First-principles data

SiSn in P6₃mc, hexagonal, started as P63mc (form 2) by GFN1-xTB (tight binding) -> total energy with respect to the R3m structure 4.80 meV atom⁻¹
Th-Al compound ThAl₂ in P6/mmm, hexagonal, -1.2% uniaxial strain along [0001] by DFT (PBEsol) -> D(E) averaged from about 0.2 eV below to about 0.2 eV above E_F 0.260 states/eV per atom, mean carrier speed at the Fermi energy 4.582 10⁵ m/s, strain energy per atom 0.598 meV atom⁻¹, uniaxial stress (tension positive) -0.678 GPa
molybdenum sulfide MoS₂, atomically thin sheet by PET-OMat-S (machine-learned potential) -> lowest optical-branch frequency at the BZ center (negative for an imaginary mode) 276.2 cm-1
beta-CoGa by WC -> D(E) averaged from about 0.2 eV below to about 0.2 eV above E_F 0.630 states/eV per atom, mean carrier speed at the Fermi energy 2.505 10⁵ m/s